DFT results

Formula & Case & Method & Remark & Result \\
\hline
amorphous SiBCN network in which 8% of the atoms are hydrogen (simulation cell Si$_{28}$B$_{24}$N$_{54}$C$_8$H$_{10}$) & reaction B-N + H2 → B-H + H-N of one molecule with one B-N bond, at one 1.46 Å bond picked as typical, with the attacked B bonded to 2 N and 1 C, and the leaving N to 2 B and 1 Si at angles of 113° and 137° to the bond, before the molecule comes & r2SCAN+rVV10 & the glass is a bond-switching model & Bader effective charge of the B being attacked 2.10 e; net Bader charge on the departing N -2.26 e \\
Si$_{30}$B$_8$O$_{72}$ glass (a borosilicate with cation ratio B:Si = 4:15) & reaction B-O + H2O → B-OH + H-O of one molecule with one B-O bond, at the TS of one bond taken as typical, 1.36 Å long, attacked B 3-fold coordinated by O, leaving O attached to 1 B and 1 Si at 125° from the bond & r2SCAN+rVV10 & the glass is a bond-switching model & Bader effective charge of the B being attacked 2.43 e; net Bader charge on the departing O -1.52 e; net Bader charge on the reacting molecule's O -1.34 e; partial charge (Bader) on the transferred H 0.64 e \\
borophosphosilicate glass with three B and two P to 14 Si (modelled as Si28B6P4O75) & reaction B-O + H2O → B-OH + H-O of one molecule with one B-O bond, at one 1.38 Å bond picked as typical, with the attacked B bonded to 3 O, and the leaving O to 1 B and 1 P at an angle of 142° to the bond, before the molecule comes & r2SCAN+rVV10 & the glass is a bond-switching model & Bader effective charge of the B being attacked 2.43 e; net Bader charge on the departing O -1.59 e \\
non-crystalline sp² BN & reaction B-N + H2 → B-H + H-N of one molecule with one B-N bond, TS for attack on B at one typical site: 1.46 Å bond, B with 3 N neighbors, leaving N with 3 B neighbors, angles to the bond 119° and 129° & r2SCAN+rVV10 & the glass is a bond-switching model; the attacked bond doesn't fully break & Bader effective charge of the B being attacked 2.24 e; net Bader charge on the departing N -2.15 e; net Bader charge on the reacting molecule's attacking H -0.46 e; partial charge (Bader) on the transferred H 0.38 e \\